Simulation summary

- Ir(Me-amd)(CO)$_{2}$/NH$_{3}$ process for thermal Ir ALD on Ir(111), doses: 10 Pa for 2 s then 100 Pa for 10 s, with 5 s purges, Me-amd: N,N'-dimethylacetamidinate: a mean-field microkinetic model on r2SCAN+rVV10//rev-vdW-DF2 (worse than guessing on published processes) (remark: this model missed its lab check; the model has no sink for the precursor's carbon, so any that stays limits growth; unlimited, CVD-like growth from an endless supply of gas, with solid C favoured) net number of Ir atoms deposited per unit area per cycle at 200 °C 0.20 atoms/nm², net number of Ir atoms deposited per unit area per cycle at 400 °C 36 atoms/nm²